monoclinic ZrO2 (P21/c), interstitial N, charge +2, spin 1/2, about C1 symmetry, nucleus: Zr with 7 O at 2.02 to 2.26 Å and 1 N at 2.61 Å, 2.61 Å from the atom with the most spin
functional: r2SCAN on HSE06 geometries
remark: the isotropic part lacks core polarization; in a test radical the isotropic part was over 25% off the all-electron value
anisotropic component (A∥ − A_iso)/2 of the ⁹¹Zr hyperfine tensor: -0.95 MHz